Compound; Space group; System; Functional; Remark; Result
YScIn2O6; R3; -; r2SCAN; signs depend on the cell's orientation; "electronic term of the EO tensor element r33 0.14 pm/V; electronic term of the EO tensor element r11 -0.18 pm/V; electronic term of the EO tensor element r22 0.21 pm/V; electronic term of the EO tensor element r51 -0.19 pm/V; electronic term of the EO tensor element r41 0.00 pm/V; electronic term of the EO tensor element r13 -0.18 pm/V"
orthorhombic AIS; -; -; r2SCAN; -; "temperature derivative of the energy gap at 300 K -0.19 meV/K; zero-point renormalization of the band gap -80 meV; total bandgap shift (zero-point + thermal) at 300 K -105 meV; ΔE_g (0 K → 300 K) -25 meV; mean optical dielectric constant 6.40"
Rb2MoO4; C2/m; -; r2SCAN; without LO-TO splitting; top zone-centre optical mode 906 1/cm
PtAgAsS₂; Cmc2₁; -; r²SCAN with spin–orbit coupling; The undoped crystal's own electrons and holes change the coefficient by 10 μV/K or more up to 10¹⁸ per cm³ at 300 K, up to 10¹⁹ at 600 K and up to 10²⁰ at 900 K, and the second set's often at heavier doping and lower temperature too. Those values, of which some even have their sign reversed, hang on the gap, and on giving electrons and holes the same relaxation time. r2SCAN usually makes a gap too narrow. HSE06 gives these bands a gap of 0.69 eV; "intrinsic electrical conductivity in the a direction divided by the relaxation time at 300 K 0.040 ×10¹⁸ per Ω m s; intrinsic electrical conductivity in the a direction divided by the relaxation time at 600 K 0.90 ×10¹⁸ per Ω m s; intrinsic electrical conductivity in the a direction divided by the relaxation time at 900 K 3.4 ×10¹⁸ per Ω m s; σ_b/τ (undoped, 300 K) 0.021 ×10¹⁸ per Ω m s; σ_b/τ (undoped, 600 K) 0.46 ×10¹⁸ per Ω m s; σ_b/τ (undoped, 900 K) 1.8 ×10¹⁸ per Ω m s"
tetragonal InTe; I4/mcm; holes; r²SCAN with spin–orbit coupling; The undoped crystal's own electrons and holes change the coefficient by 10 μV/K or more up to 10¹⁹ per cm³ at 300 K, up to 10²⁰ at 600 K and up to 10²⁰ at 900 K, and the second set's often at heavier doping and lower temperature too. Those values, of which some even have their sign reversed, hang on the overlap, and on giving electrons and holes the same relaxation time. r2SCAN can close a real gap. HSE06 gives these bands a gap of 0.15 eV; "S at carrier concentration 1e+18 cm⁻³ and T = 300 K -48 uV/K; S at carrier concentration 1e+19 cm⁻³ and T = 300 K -6 uV/K; S at carrier concentration 1e+20 cm⁻³ and T = 300 K 52 uV/K"
ZrNiAl-type SnPtLa; -; -; r2SCAN; -; "plasma frequency 2.1 eV; v_F,rms 0.39 ×10⁶ m/s; ħω_ln 9.6 meV; coupling-weighted RMS phonon energy 11 meV; λ⟨(ħω)²⟩ 21 meV²; phonon energy at 50% of the integrated e-ph coupling strength λ 9.3 meV"
Ga₄CaBaO₈; Imm2; positive charge carriers (holes); r²SCAN with spin–orbit coupling; -; "S at carrier concentration 1e+18 cm⁻³ and T = 900 K 844 uV/K; S at carrier concentration 1e+19 cm⁻³ and T = 900 K 646 uV/K; S at carrier concentration 1e+20 cm⁻³ and T = 900 K 448 uV/K; S at carrier concentration 1e+21 cm⁻³ and T = 900 K 255 uV/K"
FeAl2O4; I41/amd; -; r²SCAN+U; -; "vibrational free energy at 50 K 82 meV atom⁻¹; vibrational free energy at 100 K 81 meV atom⁻¹; vibrational free energy at 200 K 76 meV atom⁻¹; vibrational free energy at 298 K 65 meV atom⁻¹; vibrational free energy at 600 K -1 meV atom⁻¹; vibrational free energy at 1000 K -143 meV atom⁻¹"